DFT results

| compound | symmetry | case | functional | remark | minimum stable charge state [e] |
|---|---|---|---|---|---|
| FeSi-type ruthenium monosilicide | P213 | Ti at an interstitial site (Ti_i) | hybrid DFT (HSE06) | a lower state may be missing; a further charge may be stable; this method missed its lab check | 0.00 |